VOs6B3 [Cm] by DFT-PBE → lattice parameter along the a axis 12.91 Å, b 7.505 Å, c-axis length 4.842 Å, conventional-cell β 90.10 °